Computed values

Task: estimate the r²SCAN+rVV10 result for a free-standing (101) film of 6 cation layers cut from tetragonal (P42/nmc) Hf0.5Zr0.5O2 (indexed on a 3.6 × 3.6 × 5.2 Å cell, Hf and Zr in alternate planes, bare, doped with 1 Ge for Hf per 45 Å² cell, dopants in the outermost cation layer) (remark: not checked against measurements).
Answer: mean CN_eff(Ge) 4.0, average bond length around germanium 1.813 Å, mean Ge Bader charge 2.40 e and mean bond-vector change far from the dopant atoms 0.01 Å